Formula  Space group  Case  Functional  Result
As1 Hf1 Sb1 Zr1(11-20) surface  P-6m2, #187  9.7 Å film  PBEsol  density of states within about 0.2 eV of the Fermi level 0.530 states/eV per atom
In2 Pd1 Sn4 Sr2  I4/mmm, #139  -  r2SCAN  lattice constant a 7.076 Å; lattice constant c 9.820 Å